Computed values

We ran SevenNet-0 (machine-learned potential) on orthorhombic MoW₄Nb (space group Cmm2, No. 35) and found that its heat of formation is -0.1 eV/atom.

When AuCu4 (space group I4/m) is calculated with r²SCAN, the heat of formation is 0.0 eV/atom.

When Sc8Te3Se (space group Amm2) is calculated with GGA-PBEsol, the heat of formation is -0.9 eV/atom.

We ran LDA on orthorhombic SnCu₂Tl₂Se₄ (space group Fmm2, No. 42) (remark: doubtful: it includes the strain energy of another functional's geometry) and found that its heat of formation is -0.2 eV/atom.

We ran SG4 on monoclinic Pt₂Rh₂Ti₃ (space group C2/m, No. 12) and found that its heat of formation is -0.8 eV/atom.

When Ca6AuSb2 (space group P-62m) is calculated with PET-OMat-S (machine-learned potential), the heat of formation is -0.8 eV/atom.

We ran GGA-PBEsol on Zr3TiTa6Si8 (space group P1) and found that its heat of formation is -0.8 eV/atom.

We ran rev-vdW-DF2 on monoclinic GaIn₂TeSe₂ (space group Cm, No. 8) and found that its heat of formation is -0.4 eV/atom.

We ran HSE on monoclinic AlPt₅ (space group C2/m, No. 12) (remark: doubtful: it includes the strain energy of another functional's geometry) and found that its heat of formation is -0.5 eV/atom.

We ran rVV10 on monoclinic SnTa₂HfSe₈ (space group P2/m, No. 10) and found that its heat of formation is -0.8 eV/atom.

When trigonal Ti₄Mg₂CN (space group P3̄m1, No. 164) is calculated with r²SCAN, the heat of formation is -0.8 eV/atom.

We ran r²SCAN on KNa2P (space group Pmmn) and found that its heat of formation is -0.4 eV/atom.

When Nb5V2CN6 (space group P3m1) is calculated with LDA (remark: doubtful: it includes the strain energy of another functional's geometry), the heat of formation is -1.3 eV/atom.

When triclinic GaAl₃PAs₂Sb (space group P1, No. 1) is calculated with SCAN (remark: doubtful: it includes the strain energy of another functional's geometry), the heat of formation is -0.5 eV/atom.

When orthorhombic Cu₂AgPS₄ (space group Pmn2₁, No. 31) is calculated with r²SCAN, the heat of formation is -0.4 eV/atom.

When monoclinic Sn₄RhCo₅Sc₄ (space group Pm, No. 6) is calculated with r²SCAN, the heat of formation is -0.5 eV/atom.